compound; symmetry; system; functional; result
Al6CuNiPt2; P3m1, No. 156; (11-20)-oriented surface, 4.1 Å thick film; LDA; work function φ 4.68 eV
KGeNO; Pca2_1, No. 29; (100)-oriented surface, 14.4 Å thick film; HSE; calculated min. direct gap 3.732 eV
Ni2PdP; Cmcm, No. 63; (001)-oriented surface, 9.7 Å thick film; r²SCAN; "⟨d_NN⟩ 2.245 Å; film thickness measured between the outermost atomic centers 8.667 Å; shortest interatomic distance 2.146 Å"
pyrite PtN2; -; Mn replacing Pt, doped with 6.25% manganese; r2SCAN+SOC; "net spin magnetic moment per cell 3 Bohr magnetons; largest atomic spin magnetic moment 3.196 Bohr magnetons; maximum absolute site-resolved orbital moment m_orb 0.002 Bohr magnetons"
Pd25Ge9; P-3, No. 147; -; HSE; enthalpy of formation -0.62 eV per atom
GaInAl2Cu4O8; C2/m, No. 12; -; HSE; mean atomic volume 11.1 Å³ per atom
Sc4Zn3Al; R-3m; -; r²SCAN; mean atomic volume 18.7 Å³ per atom
cubic Cu3N; -; Cr replacing Cu, doped with 2.08% chromium; r²SCAN; calculated electronic gap between occupied and empty levels 0.000 eV